Computed values

Q: What does DFT-PBE give for a (100) slab of ordered Mg0.5Zn0.5 (about 8 Å thick ({11-20} on the underlying hexagonal axes))?
A: The unit-cell parameter a is 4.845 Å, the b-axis lattice constant is 4.950 Å, the ⟨dNN⟩ is 2.758 Å and the z_max − z_min of the atomic positions is 6.251 Å.

Task: estimate the DFT-PBE result for Ta2Nb4C3N3 (#156).
Answer: unit-cell parameter a 3.039 Å and c 16.46 Å